Calculated properties

| Compound | Symmetry | Case | Functional | Remark | Result |
|---|---|---|---|---|---|
| reaction between adsorbed Al(CH3CH(CH2)CH3)2 and adsorbed TiI4 yielding Al(CH3CH(CH2)CH3)2I and TiI3 adsorbates on aluminum-terminated Al3Ti(110) | - | - | optB88-vdW//rev-vdW-DF2 | the same calculation in rev-vdW-DF2 missed its lab check | activation energy Ea (reference: reactants adsorbed separately) 0.60 eV |
| 4H-silicon carbide | - | silicon-on-carbon antisite neighboring a fluorine dopant on a carbon site, most stable geometry for each charge state | HSE06 | it may have changed its form; not checked against measurements | defect level E(+1/0) − Ev, (001) biaxial strain of +2% 2.794 eV |
| elementary step cyclo[C(CH3)(SiH3)CHCHCHCH]* → (MeCp)* + SiH3* on Si-terminated (021) ZrSi2 in the c < a < b axis convention | - | - | rev-vdW-DF2 | - | stretched C-Si bond length in the TS geometry (bond breaking) 2.41 Å; modulus of the imaginary harmonic frequency of the transition structure on a rigid slab 248 cm^-1; net QTAIM charge on the adsorbate in the transition state -1.47 e; ZPE correction to the forward barrier -0.06 eV |
| beta-Si3N4 | P63/m | O on N's site next to interstitial H, on the N site with 3 Si neighbours at a mean 1.74 Å, net spin 1 μB at charge -1 and 0 μB at charge -2, in a metastable form at charge -1 | r2SCAN | one charge is never the lowest (negative U); it has rearranged away from the named sites; the pair isn't bound at some charges; such energies were too low in their lab check | vertical optical transition energy for electron ionization at q = -2 3.37 eV; photon energy of vertical emission on hole capture at charge -2, if radiative 1.62 eV |
| reaction Ni(cyclo[C(CHCH3)CHCHCHCH])(EtCp)* → Ni(EtCp)* + cyclo[C(CHCH3)CHCHCHCH]* on Al/Ni-terminated NiAl(110) | - | - | harmonic transition-state theory on rev-vdW-DF2 | this method missed its lab check on barriers; an adsorbate's ring lies on the surface, and has nearly left its metal; no saddle, as the path falls straight to the products | lg(k_fwd/s⁻¹) at 200 °C 11.2; lg(k_fwd/s⁻¹) at 300 °C 11.5; lg(k_fwd/s⁻¹) at 400 °C 11.8 |
| AlAs (F-43m) with O replacing 1.56% of the As atoms (3.4×10²⁰ cm⁻³) | - | ordered doping, neutral 3m-symmetry centers, lattice parameters constrained to undoped r2SCAN values, excluding spin-orbit coupling | r2SCAN | not checked against measurements | fraction of the conduction band edge state on oxygen 0.4 %; minority-spin CBM minus majority-spin CBM 0.020 eV |
| Zn at the (20-21)[1-210] symmetric tilt grain boundary in hcp Ru | - | substituting for Ru, 1.39 solute atoms per nm² | r2SCAN | - | minimum Zn-Ru distance 2.70 Å; q_Bader(Zn solute) 0.33 e; Δδn (normal expansion, relative to clean GB) 0.01 Å |
| W substituting for Si at the coincidence interface of Si-terminated CoSi2(111) with N-terminated WC-type TaN(0001) | - | one solute atom per 0.86 nm², matched at 7:12 surface cells, rotated by 10.9°, TaN strained by -2.2% and -2.2% | RPBE | the same calculation in r2SCAN missed its lab check; an idealized interface, with no sites tried inside the TaN; a lower structure may exist; the clean interface may be only metastable; the conductor would break within itself first; the fracture surfaces are metastable | change in ideal work of separation per segregant atom, Rice-Wang thermodynamic model, segregant on the CoSi2 fracture surface (negative if embrittling) 0.68 eV |
| interstitial H near the Al2O3/Ge(001) interface | - | 1.8 Å into the amorphous Al2O3 from interface 1, the upper (001) face of Ge against Al2O3, bonded to 1 O at charge +1, bonded to 1 O at charge -1 | HSE06 | one site in one model; the H stays a proton, with its electrons on the stack's own atoms | net magnetic moment (spin only) in charge state -1 0.00 μ_B; shortest interatomic distance from the H atom to a bonded neighbour, O, charge state -1 1.018 Å; partial charge of the hydrogen atom from intrinsic atomic orbitals, charge state -1 0.39 e |
| zirconium | P63/mmc | interstitial carbon, p(CH4) = p(H2) = 1 bar, assuming no compound formation | r2SCAN | this method missed its lab check on heats of solution; beyond the dilute limit, so only a formal value | common logarithm of the equilibrium C-to-host atom ratio in solid solution at 100 °C 19.3; common logarithm of the equilibrium C-to-host atom ratio in solid solution at 400 °C 13.1; common logarithm of the equilibrium C-to-host atom ratio in solid solution at 800 °C 10.4 |
| non-crystalline In–Ga–Zn oxide with [In]:[Ga]:[Zn] = 2:1:3 | - | O atom (bonded to 1 In and 4 Zn; 3.10 Å from the defect) at an O vacancy (charge 0; the missing O was bonded to 2 In and 1 Zn; nearest metals In at 2.0 Å, Zn at 2.3 Å, In at 2.6 Å, Zn at 2.6 Å and In at 3.0 Å) | r2SCAN | not checked against measurements; a learned potential made the glass; it may ionize in a larger cell; with the core hole its sign may differ | O 1s binding energy shift without final-state effects, relative to the O average in the defect-free film 1.01 eV; initial-state O 1s core-level shift (CLS) from the same atom's binding energy in the pristine structure 0.24 eV |
| gaseous SiMe3(OiPr) | - | name: isopropoxytrimethylsilane | binary-encounter-Bethe (BEB) theory on G0W0 levels//ωB97X-D3(BJ) | not checked against measurements | kiz (Maxwellian, Te = 2 eV) 3.7e-16 m³/s; kiz (Maxwellian, Te = 3 eV) 3.6e-15 m³/s; kiz (Maxwellian, Te = 5 eV) 2.7e-14 m³/s; kiz (Maxwellian, Te = 10 eV) 1.5e-13 m³/s |
| non-crystalline In–Ga–Zn oxide with [In]:[Ga]:[Zn] = 1:4:1 | - | O atom (bonded to 2 Ga and 1 Zn; 3.98 Å from the defect) at interstitial H (charge -1; as a hydroxyl; nearest metals Zn at 2.3 Å, Ga at 2.3 Å, In at 2.5 Å, Ga at 2.8 Å and Ga at 3.0 Å) | r2SCAN | not checked against measurements; a learned potential made the glass; metals trap two of the electrons, and in HSE06 such forms are almost never as stable as charge +1; without the cell's charged background, about 0.2 eV higher per unit of positive charge; with the core hole its sign may differ | O 1s binding energy shift without final-state effects, relative to the O average in the defect-free film -0.15 eV; initial-state O 1s core-level shift (CLS) from the same atom's binding energy in the pristine structure -0.16 eV |
| rhombohedral lanthanum aluminate | R-3c | boron dopant on a lanthanum site | r2SCAN | - | shortest B–O separation, defect charge +1 1.38 Å; displacement of B from the lattice site in charge state +1 1.57 Å; shortest B–O separation, defect charge 0 1.38 Å; displacement of B from the lattice site in charge state 0 1.54 Å; shortest B–O separation, defect charge -2 1.34 Å; displacement of B from the lattice site in charge state -2 0.79 Å |
| Ni atom dissolved interstitially in amorphous As2Se3 | - | most stable site in each amorphous cell, cell-averaged | DD-PBE0 on r²SCAN geometries | not checked against measurements; a learned potential made the glass; the guest binds to a flaw of the glass in some cells; charge or spin leaves the guest in some cells; an electronic state is unsure | (+3/+2) charge transition level above the VBM 0.12 eV |
| bare Cu(111) | - | C atom (bonded to 3 H and In; one of 2 alike) of intact adsorbed (3-dimethylaminopropyl)dimethylindium, coverage 1.14 per nm² | r²SCAN+rVV10 | partly dissociated, with a bond stretched by over 18%; at best metastable, as a reacted form is lower | minimum C–H bond length 1.09 Å; longest C-H bond distance 1.10 Å; C–In bond length 2.24 Å; height h above the top non-H atom of the adsorbate-free slab 3.0 Å |
| aqueous reaction H2O + C2H8O2Si2 (SMILES O[Si]1(O)C[SiH2]C1) → Si(OH)3(CH2SiH2CH3) | - | in pure water, 1 M undissociated molecules, continuum solvation only | LC-ωPBE-D3(BJ)/SMD//B3LYP-D4 | checked against only a few measurements | ΔG at 25 °C -149.1 kJ mol⁻¹ |
| alpha-cristobalite SiO2 (101) surface, single silanol coverage 4.9 /nm² | - | reaction O-Ni(dmamp)* + H2O → O-Ni(OH)* + Hdmamp (co-reactant's ligand exchange; following O-H* + Ni(dmamp)2 → O-Ni(dmamp)* + Hdmamp; the grafted Ni is bonded to one O and one OH of the surface; dmamp = 1-dimethylamino-2-methyl-2-propoxo), A = 1.63 nm² per surface cell | transition-state theory on rev-vdW-DF2//r²SCAN+rVV10 | r2SCAN+rVV10 missed its lab check on barriers; a lower path may exist; a spin crossing wasn't calculated; the products lie above the transition state; the reference surface isn't in its lowest form; the reference surface relaxed to a lower form | log10 of the rate coefficient in s⁻¹ for crossing the barrier out of the adsorbed state at 100 °C 9.1; log10 of the rate coefficient in s⁻¹ for crossing the barrier out of the adsorbed state at 200 °C 9.9; log10 of the rate coefficient in s⁻¹ for crossing the barrier out of the adsorbed state at 300 °C 10.4; log10 of the rate coefficient in s⁻¹ for crossing the barrier out of the adsorbed state at 400 °C 10.8 |
| the reaction AlHI2* → AlHI* + I* on Al-terminated Ni2Al3(10-11) | - | - | r²SCAN+rVV10//rev-vdW-DF2 | this method puts whole depositions too far uphill | ΔrE for separately adsorbed species -0.23 eV |
| hexagonal lanthanum oxide | P-3m1 | antimony dopant on a lanthanum site, net magnetization 0 μB (q = +2), 1 μB (q = +1), metastable geometry for q = +1 | HISS | one charge is never the lowest (negative U); one vibration describes it poorly; such values missed their lab check | Huang–Rhys factor in charge state +2, starting from the geometry of charge state +1 65; ħΩ (charge +2, +2/+1 configuration coordinate) 41 meV; Huang–Rhys factor in charge state +1, starting from the geometry of charge state +2 68; ħΩ (charge +1, +2/+1 configuration coordinate) 23 meV |
| a-In-Ga-O (cation ratio In:Ga = 2:1) | - | O atom (neighbours Ga at 1.94 Å (which has 5 O), In at 2.13 Å (6 O), In at 2.23 Å (6 O), In at 2.27 Å (6 O)), pristine structure from quench run 3, 1 eV line broadening, absolute energy scale set by the measured peak of ZnO | r²SCAN with half a core hole | such values missed their lab check; a learned potential made the glass | oxygen K-edge XAS onset (0.25 Mb cross-section threshold) 531.96 eV; intensity-weighted mean energy of the O K-edge absorption (528–548 eV) 538.54 eV; O K-edge XANES peak energy (peak 1 of 2) 534.2 eV; O K-edge NEXAFS peak energy (2nd peak out of 2) 539.6 eV |
| wurtzite GaN with 25% Ca and 12.5% Nb on the cation sublattice | - | 0 GPa, Ga30Ca12Nb6N48 quasirandom supercell, single configuration, one polar domain | LDA | not checked against measurements; functionals disagree widely | e33 0.61 C/m2 |
| theta-alumina | - | sulfur–vacancy pair moving on the oxygen sublattice, path: the lowest for long-range travel along one line, charge 0 | r2SCAN | a rival form or path lies close; not checked against measurements | migration energy Em at ΔV/V0 = -1.5% (hydrostatic) 4.149 eV; migration energy Em at ΔV/V0 = +1.5% (hydrostatic) 3.932 eV; diffusion barrier at -2% equibiaxial strain in the (001) plane 4.402 eV; diffusion barrier at +2% equibiaxial strain in the (001) plane 3.624 eV; hopping barrier at ε = -1% under uniaxial stress σ ∥ [100] 4.072 eV; hopping barrier at ε = +1% under uniaxial stress σ ∥ [100] 4.010 eV |
| non-crystalline In–Ga–Zn oxide with [In]:[Ga]:[Zn] = 1:2:1 | - | O atom (bonded to 1 In, 1 Ga and 1 Zn at 1.82 to 2.04 Å), pristine structure from quench run 6 | r2SCAN | such values missed their lab check; a learned potential made the glass | ¹⁷O NMR quadrupolar coupling parameter C_Q 5.60 MHz; η (EFG) 0.38 |
| lead solute at the Σ5 (210)[001] coincidence-site-lattice symmetric tilt boundary in bcc molybdenum | - | substituting for Mo on the boundary plane, one solute atom per 0.89 nm² | r2SCAN | this method missed its lab check | impurity segregation energy with respect to the substitutional position in bulk Mo (negative = attractive) -0.70 eV |
| Pca21 HfO2 with Se replacing 3.12% of the anions | - | fully relaxed Hf32O62Se2 supercell | LDA | - | average low-frequency dielectric constant at constant strain 23.6; clamped static relative permittivity along a (long axis) 20.5; κ along b (static, fixed strain) 24.2; low-frequency dielectric constant along [001], the polar axis, at constant strain 26.2 |
| reaction Sc(Me-amd)Cp2* → Sc(cyclo[CCHCHCHCH])(Me-amd)(Cp)* + H* on Al/Sc-terminated Al3Sc(111) precovered with 6.9 H per nm² | - | 2.03 nm² cell, Me-amd: N,N'-dimethylacetamidinate | harmonic transition-state theory on RPBE//rev-vdW-DF2 | the surface itself rearranges; the search may have missed a lower arrangement of the layer; may be too fast, as any rise to the separated fragments isn't counted | log10 of the unblocked reaction probability per gas-surface encounter at 300 °C (no blocking by the layer) -21.8 |
| wurtzite gallium nitride | P63mc | nitrogen vacancy neighboring a phosphorus dopant on a nitrogen site, M_tot = 0 μ_B at q = +3, M_tot = 1 μ_B at q = +2 | HISS + one-dimensional multiphonon theory with HSE06 coupling | one charge is never the lowest (negative U); the repulsion is overstated; such values missed their lab check badly, and real capture can be far faster | direct nonradiative multiphonon hole capture cross section at room temperature, initial charge state +2 1.6e-19 cm² |
| oxygen interstitial (O_i) in the vicinity of the Al2O3–4H-SiC(0001) interface | - | C-face (000-1) 4H-SiC/a-Al2O3 interface 2, 5.2 Å on the Al2O3 side, bonded to 2 Al in the 0 state and to 3 Al in the -2 state | HSE06 | one site in one model; its depth differs with its charge | net magnetic moment (spin only) in charge state -2 0.00 μ_B; shortest interatomic distance from the O atom to a bonded neighbour, Al, charge state -2 1.834 Å; partial charge of the oxygen atom from intrinsic atomic orbitals, charge state -2 -0.90 e |
| Mg-doped InAlP2 (P-4m2, 6.25% of Al sites substituted, 6.8×10²⁰ cm⁻³) | - | long-range-ordered alloy, regularly spaced neutral dopants, constrained to the pristine r2SCAN cell, no SO coupling | HSE06 on r²SCAN geometries | this method missed its lab check | calculated Eg(charged) − Eg(neutral) for the undoped host with as many holes in jellium -0.005 eV; hole optical mass in the jellium-doped pure host at equal carrier density 0.621 m0; unscreened Drude plasma frequency of the pure host with equivalent jellium-compensated hole doping 1.23 eV |
| m-hafnium oxide | - | interstitial copper neighboring a silicon dopant on a hafnium site, charge 0, spin 1/2, about C1 symmetry, nucleus: Si with 3 O at 1.64 to 1.67 Å, 1 Cu at 2.16 Å and 1 Hf at 2.85 Å, part of the defect, 2.16 Å from the atom with the most spin | HSE06 | the isotropic part lacks core polarization | ²⁹Si HFC Axx (principal value of smallest magnitude) -769 MHz; ²⁹Si A-tensor principal component of second-largest magnitude -770 MHz; largest-magnitude principal value of the ²⁹Si hyperfine tensor -872 MHz |
| gas-phase ligand exchange Co(tmeda)Cl2 + Zn(C2H5)2 → Co(tmeda)(C2H5)Cl + Zn(C2H5)Cl | - | tmeda: tetramethylethylenediamine | PBE0-D3(BJ)//ωB97X-D3(BJ) | not checked against measurements | ΔH_rxn at 298 K 38.0 kJ mol⁻¹ |